Computed values

Task: estimate the PBEsol result for As_Si in Ge3Ni2Pd2Si (Pm, monoclinic) (1 in 4).
Answer: substitution energy 0.54 eV

Q: What does AM05 give for Al2GaInO6 (Cm, monoclinic)?
A: The computed band gap is 2.48 eV.